GaInO4Zn (space group P2/m, #10), vacancy-hydrogen pair (V_Ga–H_i), cations ordered, energetically most favourable configuration at each charge by hybrid DFT (HSE06) (remark: not checked against measurements) → formation energy relative to the unstrained crystal at -1.5% hydrostatic volume strain, charge -2, Fermi energy at the valence band edge 11 meV, formation energy relative to the unstrained crystal at +1.5% hydrostatic volume strain, charge -2, Fermi energy at the valence band edge -45 meV, formation enthalpy change of the defect in charge state -2 with -2% equibiaxial strain in the (001) plane, Fermi energy at the valence-band edge 294 meV, formation enthalpy change of the defect in charge state -2 with +2% equibiaxial strain in the (001) plane, Fermi energy at the valence-band edge -400 meV, formation energy change ΔE_form at the VBM for defect charge -2 (uniaxial stress ∥ [100], -1% strain) 26 meV, formation energy change ΔE_form at the VBM for defect charge -2 (uniaxial stress ∥ [100], +1% strain) -35 meV
SiH2CH3 adsorbed on the Ni(111) surface by rev-vdW-DF2 → d(Si_ads–Ni_surf), shortest 2.19 angstrom, d(H_ads–Ni_surf), shortest 1.55 angstrom, d_C–H of the adsorbed species 1.10 angstrom, d_C–Si of the adsorbed species 1.87 angstrom, d_Si–H of the adsorbed species 1.77 angstrom
RhZn13 (space group C2/m, #12) by optB88-vdW//rev-vdW-DF2 (remark: not checked against measurements) → E_form -0.12 eV atom⁻¹
6-atom Mo cluster on bare Si0.5Ge0.5(100), with buckled dimers (p(2×2)), most favorable adsorption geometry found, cluster unreacted with the surface by DFT (PBEsol) (remark: the same calculation in r2SCAN+rVV10 missed its lab check; may include a change of the surface itself; an atom lies within the surface; a much lower form may have been missed; a larger cell may hold a lower, longer shape; rests on an intact structure that is metastable against reacting with the surface) → energy cost of dividing into two surface-bound clusters with 4 and 2 atoms 0.85 eV
a-HfO2 (6.7 OH/nm²), reaction [C4H9N]H* + Hf(NMe2)4 → [C4H9N]Hf(NMe2)3* + HNMe2 (Hf(NMe2)4 = tetrakis(dimethylamido)hafnium) at a full inhibitor layer of butylamine (bound by BuNH2 + OH* → C4H10N* + H2O; 4.2 per nm²), A = 1.19 nm², P = 10 Pa by transition-state theory on HSE06-D3(BJ)//r2SCAN+rVV10 (remark: not checked against measurements; one patch of a glass that a learned potential made; with estimated vibrations) → log10 of the first-order rate constant for reaction of the adsorbed species, in s⁻¹, at 250 °C -17.8
amorphous indium gallium zinc oxide with an atomic ratio of In:Ga:Zn = 1:1:2, In atom (bonded to 5 O; to 6 O without the defect; 2.53 Å from the defect) at an O vacancy holding one H (charge -1; as H on metal; the missing O was bonded to 1 In, 1 Ga and 2 Zn; nearest metals Zn at 1.9 Å, Zn at 1.9 Å, In at 2.5 Å, Ga at 2.9 Å and In at 3.4 Å) by LAK on r2SCAN geometries (remark: such values missed their lab check, which had only other elements; a learned potential made the glass; it may ionize in a larger cell; metals trap two of the electrons, and in HSE06 such forms are almost never as stable as charge +1; includes a lasting rearrangement of the glass) → ¹¹⁵In NMR quadrupolar coupling parameter C_Q -342 MHz
bare Mo(110), I atom (bonded to C, and to 3 Mo of the surface) of intact adsorbed EtI, coverage 0.89 per nm² by RPBE ΔSCF on r2SCAN+rVV10 geometries (remark: not checked against measurements; at best metastable, as a reacted form is lower) → core-level I 3d5/2 binding-energy shift (relative to I bonded to C in gaseous EtI, after adding the adsorbate-free surface's work function) -1.28 eV
AlMe2Cl adsorbed on a free monolayer of WS2, molecular adsorption, coverage 0.72 nm⁻² by RPA@PBEsol//r2SCAN+rVV10 (remark: not checked against measurements; counts from the monomer, though the vapour can be largely dimers) → ΔE_ads (negative means binding) -0.43 eV
gas-phase ligand-exchange reaction WF6 + BCl3 → WClF5 + BCl2F by ωB97X-D3(BJ) → molar entropy of the transition structure for elementary step 2 of 2 on the singlet PES relative to the separated reactants (298 K, 1 bar) -157.5 J/(mol K), zero-point part of the activation enthalpy with respect to the separated reactants in step 2 of the 2-step singlet mechanism 4.0 kJ/mol
trigonal LiNbO3, ruthenium in an interstitial position by DFT (r2SCAN) → nearest-neighbor Ru-O distance (charge state +6) 1.82 angstrom, nearest-neighbor Ru-O distance (charge state 0) 2.04 angstrom
a-TiO2 (4.1 OH/nm²), tricarbonyl(1,3-cyclohexadiene)ruthenium adsorbed, 1.46 nm² surface unit cell by r2SCAN+rVV10 (remark: not checked against measurements; one patch of a glass that a learned potential made) → adsorption energy for molecular (undissociated) adsorption, negative if favourable -0.93 eV
the reaction cyclo[C(CH3)(SiI)CHCHCHCH]* → (MeCp)* + SiI* on Si-terminated PtSi(011) (axes b < a < c) by r2SCAN+rVV10//rev-vdW-DF2 (remark: the same calculation in rev-vdW-DF2 missed its lab check; the saddle is mainly another motion than the bond's breaking; further bonds break past the saddle) → ETS − EIS, with the adsorbed reactant as initial state 0.99 eV
pristine RuAl (110) facet, C atom (bonded to H, 2 C and Ru; one of 8 alike) of intact adsorbed RuCp2, areal coverage of 1.00 per square nanometer by r2SCAN on r2SCAN+rVV10 geometries (remark: at best metastable, as a reacted form is lower; the hole is probably overscreened in this small cell; a charge-transfer final state, so the main line may lie higher) → QTAIM charge of C in the presence of the core hole, including the hole's charge -1.24 e, adsorbate Bader electron gain in the core-hole state (overstates charge transfer) 0.59
beta-Ta2H (space group C222), r2SCAN structure, axes a < b < c by r2SCAN + SOC + Boltzmann transport with a constant relaxation time (remark: the same calculation in r2SCAN missed its lab check on Hall coefficients for a constant mean free path) → weak-field ordinary Hall coefficient at 295 K with the magnetic field along the a axis 1.34 ×10⁻¹⁰ m³/C, ordinary Hall coefficient R0 at 295 K in a weak field parallel to b (negative for electron-like carriers) 0.766 ×10⁻¹⁰ m³/C, low-field ordinary RH (295 K, H ∥ c) 0.287 ×10⁻¹⁰ m³/C, ordinary RH at 295 K (low-field limit, directional average, negative if electron-like) 0.797 ×10⁻¹⁰ m³/C
splitting of a free GeH2F molecule into neutral GeHF and H fragments by CCSD(T)//ωB97X-D3(BJ) (remark: not checked against measurements) → BDE(0 K) 1.84 eV
diamond cubic Si, zinc-copper pair (Zn_Si–Cu_i), charge +1, spin 1, about C3v symmetry, nucleus: Si with 4 Si at 2.35 Å, 3.83 Å from the atom with the most spin, mean of 3 alike by hybrid DFT (HSE06) (remark: the ground state is unsure; probably depends on the cell's size; the isotropic part lacks core polarization) → isotropic ²⁹Si hyperfine parameter A_iso -4.90 MHz, axial spin-dipolar term b of the ²⁹Si A-tensor (A∥ = a_iso + 2b) -2.51 MHz
zinc-blende AsB, lithium in an interstitial position, q = +1, n_def = 1 × 10²⁰ cm⁻³, no scattering by free carriers by HSE06 (partly with r2SCAN force constants) + T-matrix and Boltzmann transport (remark: the same calculation in r2SCAN missed its lab check on dopants that give free carriers) → κ_lat(200 K) 463 W/(m K), κ_lat(400 K) 288 W/(m K), κ_lat(600 K) 216 W/(m K)
Au (space group Fm-3m, #225), tensile axis ∥ [110], all other σij = 0 by DFT (r2SCAN) (remark: so low a stress is rough, and there may be a later peak) → tensile Cauchy stress σ at a strain of 1% 0.46 GPa, tensile Cauchy stress σ at a strain of 2.5% 0.86 GPa, tensile Cauchy stress σ at a strain of 3.1% 0.93 GPa, tensile Cauchy stress σ at a strain of 3.8% 0.98 GPa, tensile Cauchy stress σ at a strain of 4.3% 0.98 GPa, tensile Cauchy stress σ at a strain of 5% 0.96 GPa
gaseous ZnCl(OiPr), name: chloro(isopropoxo)zinc by ωB97M-V without VV10//ωB97X-D3(BJ) → dipole moment μ 1.99 D
NH2/NH-terminated amorphous Si3N4 (4.3 NH2/nm², 4.3 NH/nm²), reaction N-H* + Ru(PhEt)(Et-chd) → N-Ru(Et-chd)(PhEt·H)* (Ru(PhEt)(Et-chd) = (1-ethyl-1,4-cyclohexadiene)(ethylbenzene)ruthenium) at a full inhibitor layer of acetic acid (bound by AcOH + NH2* → C2H3O2* + NH3; 4.3 per nm²), 1.16 nm² surface unit cell by HSE06-D3(BJ)//r2SCAN+rVV10 (remark: not checked against measurements; its edge-sharing tetrahedra may be unusually reactive; one patch of a glass that a learned potential made; the slab has a lower form) → apparent barrier (transition state vs. separated reactants) 2.61 eV, ETS(inhibited) − ETS(uninhibited), each at its best site 1.64 eV, reaction energy to the adsorbed products, relative to the separated reactants 2.16 eV
reaction Mo((CH3)3CN)2(N(CH3)2)2(g) + 6 SiH2Cl2(g) → MoSi2(s) + 2 CH3C(CH2)CH3(g) + 4 SiHCl3(g) + 2 CH3NCH2(g) + 6 H2(g) + N2(g) by RPBE//rev-vdW-DF2 (remark: this method missed its lab check, putting depositions too far uphill) → reaction energy (electronic) 1.20 eV, thermodynamic driving force as ΔG of reaction at 200 °C, each gas at 1 bar -4.58 eV, thermodynamic driving force as ΔG of reaction at 300 °C, each gas at 1 bar -5.59 eV, thermodynamic driving force as ΔG of reaction at 400 °C, each gas at 1 bar -6.62 eV
transfer of one H atom from adsorbed cyclo[CH2CHCHCHCHCH] to the Ru(10-11) surface to leave adsorbed C6H6 by r2SCAN+rVV10//rev-vdW-DF2 (remark: not checked against measurements) → reaction energy E_rxn, non-interacting separate adsorbates -0.92 eV
gas-phase reaction Sc(iPr)3 → Sc(iPr)2 + iPr by a collision-limit estimate on r2SCAN-D4//PBE0-D3(BJ) (remark: not checked against measurements) → log10 of an upper bound on the high-pressure rate constant in s⁻¹ at 200 °C -6.9, log10 of an upper bound on the high-pressure rate constant in s⁻¹ at 300 °C -2.2, log10 of an upper bound on the high-pressure rate constant in s⁻¹ at 400 °C 1.0
an isolated pair of neutral S and Ni atoms, lowest electronic state found, spin-unrestricted by scalar-relativistic r2SCAN (remark: spin-contaminated, so the true ground state's may differ) → 2M_S at R = 0.2 Å 0.00
reaction Al(Me-amd)(CH3)2* → Al(Me-amd)(CH3)* + CH3* on Rh(111), Me-amd: N,N'-dimethylacetamidinate by RPBE//rev-vdW-DF2 (remark: this method puts whole depositions too far uphill) → reaction energy E_rxn, non-interacting separate adsorbates -0.21 eV
α-cristobalite SiO2(101) at a coverage of 4.9 NH2 nm⁻², band of the symmetric N-H stretch of weakly hydrogen-bonded NH2 bonded to Si (the higher in wavenumber of 2 such; 4 modes per cell), 1.6 nm² supercell by r2SCAN+rVV10 (remark: one of several forms of this termination) → mean length of the bonds involved in the stretch 1.015 angstrom, longitudinal Cartesian force constant between the bonded atoms 40.9 eV/Å², d(H···N) 2.47 angstrom
gas-phase reaction TaCl4(O2CH) → TaHCl4 + CO2 by ωB97M(2)//PBE0-D3(BJ) (remark: not checked against measurements) → 298 K reaction enthalpy 121.5 kJ/mol
theta-Al2O3, sodium in an interstitial position, in the energetically most favorable arrangement on its migration route by DFT (r2SCAN) (remark: a rival form or path lies close; not checked against measurements) → lowest eigenvalue of the elastic dipole tensor in charge state +1, with the Fermi level at the VBM (positive for lattice expansion) 3.3 eV, elastic dipole tensor, middle principal component, q = +1, EF at VBM, positive if the defect expands the lattice 16.3 eV, maximum eigenvalue of the elastic dipole tensor Pij for q = +1 and EF = E_VBM (positive = expansive) 21.5 eV
amorphous Ga-Zn-O with Ga:Zn = 2:1, Ga atom (bonded to 4 O; 3.55 Å from the defect) (the lower in coupling of 2 such) at an O vacancy holding two H (charge +2; as one H on metal and a hydroxyl; the missing O was bonded to 3 Ga; nearest metals Ga at 1.6 Å, Ga at 2.0 Å, Ga at 2.3 Å, Zn at 3.1 Å and Ga at 3.2 Å) by HSE06 on r2SCAN geometries (remark: such values missed their lab check; a learned potential made the glass) → nuclear quadrupole coupling constant C_Q of ⁷¹Ga -21.5 MHz
cubic SeZn, chlorine in an interstitial position by r2SCAN with HSE06 band edges (remark: a lower state may be missing; a further charge may be stable) → maximum stable charge state 1 e, lowest stable defect charge state -1 e
gaseous Ag(O2CH), name: (formato)silver by CCSD(T)//ωB97X-D3(BJ) (remark: not checked against measurements) → vertical IP 9.79 eV, first adiabatic ionization energy 9.41 eV, vertical EA 1.21 eV, electron affinity E(optimized neutral) − E(optimized anion) 1.34 eV, vertical electron detachment energy of the anion 1.66 eV
reactant complex of the gas-phase reaction HfCp2Cl2 + SiH(OSiH3)3 → Hf(Si(OSiH3)3)Cp2Cl + HCl, singlet; second reactant: a molecular model of a hydride; surface modeled: silica by ωB97X-D3(BJ) → molar entropy at 298 K and 1 bar referenced to the isolated reactants -183.6 J/(mol K), overall charge on the first reactant's atoms by Hirshfeld (stockholder) partitioning 0.11 e